We ran HSE06 on amorphous gallium zinc oxide (Ga:Zn = 1:2 in atomic ratio) with interstitial hydrogen (mean over 9 sites with 3 Zn around the hydroxyl's O, Fermi level at the conduction band minimum, against ½H2) (remark: a learned potential made the glass; not checked against measurements) and found that its energy required to form the defect in charge state +1 is -0.30 eV.
We ran r2SCAN+rVV10//rev-vdW-DF2 on adsorbed CH2CHCCH2 on Mo(110) (remark: the same calculation in rev-vdW-DF2 missed its lab check) and found that its formation energy ΔEf with respect to gaseous CH4 and H2 is 2.28 eV.
We ran RPBE//rev-vdW-DF2 on Si-terminated IrSi(011) slab (axes b < a < c) carrying adsorbed SiFI2 (remark: the same calculation in rev-vdW-DF2 missed its lab check; some starts fell apart, so it may be short-lived) and found that its ΔE_form (ref. HF(g), SiH4(g), HI(g), H2(g)) is -3.20 eV.
When an O2_i molecule in a-In-Ga-Zn-O at an In:Ga:Zn atomic ratio of 3:2:1 (at a site beside a void where it rests at charge 0 as a triplet O2 molecule, with O bonded to no metal, and O bonded to In at 2.39 Å, Fermi level at the conduction band minimum, against O2 gas) is calculated with DD-PBE0 (remark: a learned potential made the glass; not checked against measurements, and a related check on crystals missed; without dispersion; one site in one model), the energy required to form the defect in charge state 0 is 1.64 eV, the energy required to form the defect in charge state -1 is 0.32 eV and the energy required to form the defect in charge state -2 is -0.71 eV.
When adsorbed OH on Sc–Si-terminated ScSi(010) (lattice constants ordered c < a < b) is calculated with optB88-vdW//rev-vdW-DF2 (remark: the same calculation in rev-vdW-DF2 missed its lab check), the formation energy ΔEf with respect to gaseous H2O and H2 is -1.93 eV.
We ran HSE06 (relaxed in HSE06) on interstitial Cl in amorphous Ga-Zn oxide (Ga:Zn = 5:1) (at a site where it rests at charge -1 as a chloride ion, with Cl bonded to Ga at 2.34 Å, Ga at 2.42 Å, Fermi level at the conduction band minimum, against ½Cl2) (remark: a learned potential made the glass; not checked against measurements; one site in one model) and found that its energy required to form the defect in charge state -1 is -1.03 eV.
When an O2_i molecule in a-In-Ga-Zn-O at an In:Ga:Zn atomic ratio of 2:1:2 (at a site beside a void where it rests at charge 0 as a triplet O2 molecule, with O bonded to Zn at 2.35 Å, and O bonded to In at 2.56 Å, Fermi level at the conduction band minimum, against O2 gas) is calculated with DD-PBE0 (remark: a learned potential made the glass; not checked against measurements, and a related check on crystals missed; without dispersion; one site in one model), the energy required to form the defect in charge state 0 is 1.40 eV, the energy required to form the defect in charge state -1 is 0.45 eV and the energy required to form the defect in charge state -2 is -0.33 eV.
When amorphous indium gallium oxide (In:Ga = 2:1 in atomic ratio) with interstitial oxygen (at a site where it rests at charge 0 as a peroxide ion, with O bonded to Ga at 1.96 Å, Ga at 2.23 Å, and O bonded to Ga at 1.96 Å, In at 2.28 Å, Fermi level at the conduction band minimum, against ½O2) is calculated with DD-PBE0 (remark: a learned potential made the glass; not checked against measurements, and a related check on crystals missed; a single hole may be bound too weakly; one site in one model), the energy required to form the defect in charge state -1 is 0.39 eV.